Within r²SCAN, Be₃HgS₃Se [P3m1] is found to have a formation enthalpy of -0.81 eV atom⁻¹.

Mg₂LaAg [F4̄3m] was studied in PBEsol, where its DOS within ~0.2 eV of EF equals 0.506 states/eV per atom, its avg. Fermi velocity vF equals 3.499 10⁵ m/s, its polycrystalline shear modulus in the Voigt-Reuss-Hill approximation equals 21.23 GPa, its Hill-averaged Young's modulus equals 55.94 GPa, its elastic tensor component C11 equals 71.19 GPa and its elastic tensor component C12 equals 41.00 GPa.

Within PET-OMat-S (machine-learned potential), NiAl₇ [Fm3̄m] is found to have a polycrystalline shear modulus in the Voigt-Reuss-Hill approximation of 29.84 GPa, a Hill-averaged Young's modulus of 80.61 GPa, an elastic tensor component C11 of 144.3 GPa, an elastic tensor component C12 of 63.06 GPa, an elastic tensor component C44 of 24.23 GPa and a Hill-averaged Poisson ratio of 0.351.

Within PBEsol, MgSnTeO6 [P312] is found to have a frequency of the lowest Γ-point optical mode (negative values denote imaginary frequencies) of 106.6 cm-1, a mean clamped-ion dielectric constant of 3.878, a static refractive index n(0) averaged over directions of 1.969 and a refractive index difference ne − no of -0.198.

Y₃AgZn₂ [P3̄m1] was studied in WC, where its DOS within ~0.2 eV of EF equals 1.007 states/eV per atom.

Within HLE17, CuSiAsS [R3m] is found to have a calculated minimum vertical band gap of 0.598 eV.

MgB₂GeN₄ [I4̄2m] was studied in HISS, where its calculated minimum vertical band gap equals 5.273 eV.

Within r²SCAN, KNaO₆At₂ [R3] is found to have a lattice parameter along the a axis of 5.993 Å, a cell length c of 15.54 Å, a theoretical density of 5.958 g/cc and an average nearest-neighbor distance of 2.089 Å.